Relaxed structures from a DFT study of atomic F adsorbed on Al-terminated Al3Ta(110) precovered with 8.6 F per nm²

They can include metastable forms and reference structures, such as a clean host or a free molecule. Learned potentials proposed many of the starting structures, and made any amorphous part.

A slab (Al66F13Ta18), relaxed in rev-vdW-DF2 with the first 48 atoms held:
97
Lattice="10.8783 0 0 -2.7196 12.8247 0 0 0 22.5" pbc="T T F"
Al 1.36 2.138 6
Al 4.079 2.138 6
Al 6.799 2.138 6
Al 9.518 2.138 6
Al -1.36 6.412 6
Al 1.36 6.412 6
Al 4.079 6.412 6
Al 6.799 6.412 6
Al -1.36 10.687 6
Al 1.36 10.687 6
Al 4.079 10.687 6
Al 6.799 10.687 6
Al 0 0 7.36
Ta 2.72 0 7.36
Al 5.439 0 7.36
Ta 8.159 0 7.36
Ta 0 4.275 7.36
Al 2.72 4.275 7.36
Ta 5.439 4.275 7.36
Al 8.159 4.275 7.36
Al 0 8.55 7.36
Ta 2.72 8.55 7.36
Al 5.439 8.55 7.36
Ta 8.159 8.55 7.36
Al 1.36 2.138 8.72
Al 4.079 2.138 8.72
Al 6.799 2.138 8.72
Al 9.518 2.138 8.72
Al -1.36 6.412 8.72
Al 1.36 6.412 8.72
Al 4.079 6.412 8.72
Al 6.799 6.412 8.72
Al -1.36 10.687 8.72
Al 1.36 10.687 8.72
Al 4.079 10.687 8.72
Al 6.799 10.687 8.72
Ta 0 0 10.079
Al 2.72 0 10.079
Ta 5.439 0 10.079
Al 8.159 0 10.079
Al 0 4.275 10.079
Ta 2.72 4.275 10.079
Al 5.439 4.275 10.079
Ta 8.159 4.275 10.079
Ta 0 8.55 10.079
Al 2.72 8.55 10.079
Ta 5.439 8.55 10.079
Al 8.159 8.55 10.079
Al 9.52 2.126 11.444
Al 9.508 6.432 11.447
Al -1.352 10.703 11.449
Al 6.812 10.704 11.418
Al 1.355 2.13 11.453
Al 4.08 2.119 11.463
Al 6.792 2.119 11.471
Al 1.357 6.41 11.455
Al 4.093 6.402 11.463
Al 1.367 10.687 11.451
Al 4.084 10.674 11.453
Al 6.805 6.437 11.626
Ta 5.437 4.235 12.739
Ta -0.012 4.253 12.71
Ta 2.726 8.554 12.719
Ta 8.184 8.662 12.7
Ta 0.004 12.815 12.709
Ta 5.453 12.79 12.703
Al 8.164 4.235 12.862
Al 2.707 4.25 12.895
Al 0.008 8.592 12.907
Al 5.444 8.572 12.901
Al 2.724 12.81 12.875
Al 8.165 12.785 12.882
Al 9.436 6.367 14.125
Al 1.384 2.095 14.222
Al 4.09 2.137 14.235
Al 6.785 2.107 14.245
Al 9.532 2.079 14.195
Al 1.348 6.423 14.187
Al 4.147 6.421 14.189
Al 1.357 10.719 14.232
Al 4.1 10.73 14.235
Al -1.359 10.701 14.267
Al 6.803 10.679 14.275
Al 6.446 5.205 15.115
F 8.03 6.218 15.266
F 5.432 1.689 15.436
F 0.014 1.797 15.432
F 8.186 2.325 15.43
F 2.705 6.114 15.376
F -0.084 6.67 15.36
F 2.728 2.432 15.461
F 0.014 10.388 15.481
F 5.431 10.383 15.492
F 2.728 11.008 15.453
F 8.162 11.06 15.496
F 5.349 6.627 15.562
F 6.551 4.331 16.537

A slab (Al66F13Ta18), relaxed in rev-vdW-DF2 with the first 48 atoms held:
97
Lattice="10.8783 0 0 -2.7196 12.8247 0 0 0 22.5" pbc="T T F"
Al 1.36 2.138 6
Al 4.079 2.138 6
Al 6.799 2.138 6
Al 9.518 2.138 6
Al -1.36 6.412 6
Al 1.36 6.412 6
Al 4.079 6.412 6
Al 6.799 6.412 6
Al -1.36 10.687 6
Al 1.36 10.687 6
Al 4.079 10.687 6
Al 6.799 10.687 6
Al 0 0 7.36
Ta 2.72 0 7.36
Al 5.439 0 7.36
Ta 8.159 0 7.36
Ta 0 4.275 7.36
Al 2.72 4.275 7.36
Ta 5.439 4.275 7.36
Al 8.159 4.275 7.36
Al 0 8.55 7.36
Ta 2.72 8.55 7.36
Al 5.439 8.55 7.36
Ta 8.159 8.55 7.36
Al 1.36 2.138 8.72
Al 4.079 2.138 8.72
Al 6.799 2.138 8.72
Al 9.518 2.138 8.72
Al -1.36 6.412 8.72
Al 1.36 6.412 8.72
Al 4.079 6.412 8.72
Al 6.799 6.412 8.72
Al -1.36 10.687 8.72
Al 1.36 10.687 8.72
Al 4.079 10.687 8.72
Al 6.799 10.687 8.72
Ta 0 0 10.079
Al 2.72 0 10.079
Ta 5.439 0 10.079
Al 8.159 0 10.079
Al 0 4.275 10.079
Ta 2.72 4.275 10.079
Al 5.439 4.275 10.079
Ta 8.159 4.275 10.079
Ta 0 8.55 10.079
Al 2.72 8.55 10.079
Ta 5.439 8.55 10.079
Al 8.159 8.55 10.079
Al -1.348 10.672 11.441
Al 1.354 10.668 11.44
Al 4.083 2.118 11.505
Al 6.804 2.145 11.464
Al 9.523 2.156 11.458
Al 1.348 6.438 11.456
Al 4.078 6.421 11.454
Al 6.793 6.421 11.456
Al 9.509 6.434 11.458
Al 4.087 10.699 11.455
Al 6.812 10.704 11.46
Al 1.354 2.119 11.582
Ta 8.185 0.011 12.73
Ta 5.4 4.265 12.749
Ta 2.721 8.562 12.704
Ta 8.153 8.559 12.706
Ta 0.033 12.746 12.709
Ta -0.016 4.339 12.755
Al 2.7 4.327 12.785
Al 0.02 0.013 12.931
Al 8.131 4.304 12.889
Al -0.009 8.596 12.874
Al 5.443 8.559 12.878
Al 2.774 12.788 12.891
Al 6.733 2.147 14.218
Al 9.578 2.125 14.202
Al 6.791 6.43 14.225
Al 1.34 6.526 14.22
Al 4.055 6.471 14.213
Al 9.501 6.466 14.224
Al 4.084 10.644 14.24
Al -1.353 10.707 14.236
Al 1.395 10.673 14.234
Al 6.82 10.654 14.23
F 3.034 1.259 14.505
Al 4.057 2.737 14.63
Al 1.041 3.364 14.886
F 8.158 2.445 15.38
F 5.422 6.748 15.448
F 2.694 6.143 15.451
F 8.15 6.118 15.462
F -0.022 6.851 15.452
F 0.016 10.37 15.457
F 5.454 10.357 15.461
F 2.748 10.976 15.489
F 8.16 10.97 15.482
F 5.402 1.951 15.586
F 0.018 2.086 15.65
F 2.612 3.272 15.799

A slab (Al66F13Ta18), relaxed in rev-vdW-DF2 with the first 48 atoms held:
97
Lattice="10.8783 0 0 -2.7196 12.8247 0 0 0 22.5" pbc="T T F"
Al 1.36 2.138 6
Al 4.079 2.138 6
Al 6.799 2.138 6
Al 9.518 2.138 6
Al -1.36 6.412 6
Al 1.36 6.412 6
Al 4.079 6.412 6
Al 6.799 6.412 6
Al -1.36 10.687 6
Al 1.36 10.687 6
Al 4.079 10.687 6
Al 6.799 10.687 6
Al 0 0 7.36
Ta 2.72 0 7.36
Al 5.439 0 7.36
Ta 8.159 0 7.36
Ta 0 4.275 7.36
Al 2.72 4.275 7.36
Ta 5.439 4.275 7.36
Al 8.159 4.275 7.36
Al 0 8.55 7.36
Ta 2.72 8.55 7.36
Al 5.439 8.55 7.36
Ta 8.159 8.55 7.36
Al 1.36 2.138 8.72
Al 4.079 2.138 8.72
Al 6.799 2.138 8.72
Al 9.518 2.138 8.72
Al -1.36 6.412 8.72
Al 1.36 6.412 8.72
Al 4.079 6.412 8.72
Al 6.799 6.412 8.72
Al -1.36 10.687 8.72
Al 1.36 10.687 8.72
Al 4.079 10.687 8.72
Al 6.799 10.687 8.72
Ta 0 0 10.079
Al 2.72 0 10.079
Ta 5.439 0 10.079
Al 8.159 0 10.079
Al 0 4.275 10.079
Ta 2.72 4.275 10.079
Al 5.439 4.275 10.079
Ta 8.159 4.275 10.079
Ta 0 8.55 10.079
Al 2.72 8.55 10.079
Ta 5.439 8.55 10.079
Al 8.159 8.55 10.079
Al 1.371 6.397 11.441
Al 4.073 6.393 11.44
Al 6.798 2.146 11.454
Al 9.513 2.146 11.456
Al 1.35 2.16 11.458
Al 4.067 2.163 11.456
Al -1.347 6.43 11.46
Al 6.807 6.424 11.455
Al -1.356 10.706 11.458
Al 4.083 10.667 11.505
Al 6.803 10.695 11.465
Al 1.353 10.669 11.581
Ta -0.006 4.285 12.706
Ta 5.44 4.287 12.704
Ta 2.753 8.471 12.709
Ta 8.184 8.561 12.73
Ta 5.399 12.815 12.749
Ta 2.703 0.064 12.755
Al 5.419 0.051 12.785
Al 10.85 0.029 12.888
Al 2.71 4.321 12.874
Al 8.162 4.284 12.879
Al 5.494 8.513 12.891
Al 0.02 8.564 12.931
Al 1.343 2.19 14.224
Al 6.776 2.194 14.213
Al 9.511 2.155 14.226
Al 4.06 2.253 14.219
Al -1.339 6.38 14.231
Al 1.366 6.432 14.236
Al 4.114 6.398 14.234
Al 6.803 6.369 14.241
Al -1.301 10.674 14.203
Al 6.732 10.697 14.218
F 3.034 9.81 14.508
Al 4.056 11.287 14.63
Al 1.039 11.914 14.887
F 8.142 2.472 15.448
F 8.157 10.999 15.379
F -0.009 1.842 15.462
F 5.414 1.866 15.45
F 2.698 2.576 15.452
F 2.735 6.096 15.457
F 8.173 6.081 15.461
F 0.001 6.695 15.482
F 5.467 6.702 15.49
F 5.402 10.503 15.587
F 0.016 10.637 15.652
F 2.611 11.823 15.799

A slab (Al66F13Ta18), relaxed in rev-vdW-DF2 with the first 48 atoms held:
97
Lattice="10.8783 0 0 -2.7196 12.8247 0 0 0 22.5" pbc="T T F"
Al 1.36 2.138 6
Al 4.079 2.138 6
Al 6.799 2.138 6
Al 9.518 2.138 6
Al -1.36 6.412 6
Al 1.36 6.412 6
Al 4.079 6.412 6
Al 6.799 6.412 6
Al -1.36 10.687 6
Al 1.36 10.687 6
Al 4.079 10.687 6
Al 6.799 10.687 6
Al 0 0 7.36
Ta 2.72 0 7.36
Al 5.439 0 7.36
Ta 8.159 0 7.36
Ta 0 4.275 7.36
Al 2.72 4.275 7.36
Ta 5.439 4.275 7.36
Al 8.159 4.275 7.36
Al 0 8.55 7.36
Ta 2.72 8.55 7.36
Al 5.439 8.55 7.36
Ta 8.159 8.55 7.36
Al 1.36 2.138 8.72
Al 4.079 2.138 8.72
Al 6.799 2.138 8.72
Al 9.518 2.138 8.72
Al -1.36 6.412 8.72
Al 1.36 6.412 8.72
Al 4.079 6.412 8.72
Al 6.799 6.412 8.72
Al -1.36 10.687 8.72
Al 1.36 10.687 8.72
Al 4.079 10.687 8.72
Al 6.799 10.687 8.72
Ta 0 0 10.079
Al 2.72 0 10.079
Ta 5.439 0 10.079
Al 8.159 0 10.079
Al 0 4.275 10.079
Ta 2.72 4.275 10.079
Al 5.439 4.275 10.079
Ta 8.159 4.275 10.079
Ta 0 8.55 10.079
Al 2.72 8.55 10.079
Ta 5.439 8.55 10.079
Al 8.159 8.55 10.079
Al 1.371 6.397 11.441
Al 4.073 6.393 11.44
Al 6.798 2.146 11.454
Al 9.513 2.146 11.456
Al 1.35 2.16 11.458
Al 4.067 2.163 11.456
Al -1.347 6.429 11.46
Al 6.807 6.424 11.455
Al -1.356 10.706 11.458
Al 4.083 10.668 11.505
Al 6.804 10.695 11.465
Al 1.353 10.669 11.581
Ta -0.006 4.284 12.706
Ta 5.44 4.287 12.704
Ta 2.753 8.471 12.709
Ta 8.185 8.561 12.73
Ta 5.399 12.815 12.749
Ta 2.703 0.064 12.755
Al 5.419 0.051 12.785
Al 10.85 0.029 12.889
Al 2.71 4.321 12.874
Al 8.162 4.284 12.879
Al 5.494 8.512 12.891
Al 0.02 8.563 12.931
Al 1.342 2.191 14.224
Al 6.774 2.196 14.213
Al 9.51 2.155 14.226
Al 4.06 2.252 14.219
Al -1.339 6.38 14.231
Al 1.366 6.432 14.235
Al 4.115 6.398 14.234
Al 6.803 6.369 14.241
Al -1.301 10.674 14.202
Al 6.733 10.697 14.218
F 3.034 9.811 14.505
Al 4.057 11.288 14.631
Al 1.04 11.914 14.887
F 8.141 2.473 15.448
F 8.158 10.997 15.379
F -0.009 1.843 15.462
F 5.413 1.866 15.451
F 2.697 2.575 15.452
F 2.735 6.096 15.457
F 8.173 6.08 15.461
F 0.001 6.694 15.483
F 5.467 6.702 15.49
F 5.403 10.502 15.587
F 0.017 10.636 15.651
F 2.61 11.823 15.799

A slab (Al66F12Ta18), relaxed in rev-vdW-DF2 with the first 48 atoms held:
96
Lattice="10.8783 0 0 -2.7196 12.8247 0 0 0 22.5" pbc="T T F"
Al 1.36 2.138 6
Al 4.079 2.138 6
Al 6.799 2.138 6
Al 9.518 2.138 6
Al -1.36 6.412 6
Al 1.36 6.412 6
Al 4.079 6.412 6
Al 6.799 6.412 6
Al -1.36 10.687 6
Al 1.36 10.687 6
Al 4.079 10.687 6
Al 6.799 10.687 6
Al 0 0 7.36
Ta 2.72 0 7.36
Al 5.439 0 7.36
Ta 8.159 0 7.36
Ta 0 4.275 7.36
Al 2.72 4.275 7.36
Ta 5.439 4.275 7.36
Al 8.159 4.275 7.36
Al 0 8.55 7.36
Ta 2.72 8.55 7.36
Al 5.439 8.55 7.36
Ta 8.159 8.55 7.36
Al 1.36 2.138 8.72
Al 4.079 2.138 8.72
Al 6.799 2.138 8.72
Al 9.518 2.138 8.72
Al -1.36 6.412 8.72
Al 1.36 6.412 8.72
Al 4.079 6.412 8.72
Al 6.799 6.412 8.72
Al -1.36 10.687 8.72
Al 1.36 10.687 8.72
Al 4.079 10.687 8.72
Al 6.799 10.687 8.72
Ta 0 0 10.079
Al 2.72 0 10.079
Ta 5.439 0 10.079
Al 8.159 0 10.079
Al 0 4.275 10.079
Ta 2.72 4.275 10.079
Al 5.439 4.275 10.079
Ta 8.159 4.275 10.079
Ta 0 8.55 10.079
Al 2.72 8.55 10.079
Ta 5.439 8.55 10.079
Al 8.159 8.55 10.079
Al 1.36 2.137 11.458
Al 4.079 2.136 11.457
Al 6.799 2.137 11.458
Al 9.519 2.137 11.457
Al -1.359 6.412 11.458
Al 1.36 6.412 11.458
Al 4.08 6.412 11.458
Al 6.799 6.411 11.457
Al -1.36 10.687 11.457
Al 1.36 10.687 11.458
Al 4.079 10.687 11.458
Al 6.799 10.687 11.458
Ta 2.719 -0.001 12.713
Ta 8.159 -0.001 12.713
Ta 0 4.274 12.713
Ta 5.439 4.274 12.713
Ta 2.72 8.549 12.713
Ta 8.159 8.549 12.713
Al 0 -0.001 12.893
Al 5.439 -0.001 12.894
Al 2.72 4.274 12.893
Al 8.159 4.273 12.894
Al 0 8.549 12.894
Al 5.439 8.549 12.894
Al 1.359 2.136 14.22
Al 4.079 2.136 14.221
Al 6.798 2.136 14.22
Al 9.519 2.138 14.221
Al -1.36 6.412 14.22
Al 1.359 6.411 14.221
Al 4.079 6.412 14.22
Al 6.799 6.411 14.22
Al -1.36 10.687 14.22
Al 1.359 10.686 14.22
Al 4.079 10.687 14.221
Al 6.798 10.687 14.22
F 5.438 1.82 15.45
F 8.159 2.452 15.45
F 8.158 6.094 15.45
F 0 6.727 15.45
F 0 10.37 15.45
F 8.158 11.002 15.45
F 0 1.82 15.45
F 2.719 2.452 15.45
F 2.719 6.095 15.45
F 5.439 6.726 15.45
F 5.439 10.37 15.45
F 2.719 11.003 15.45
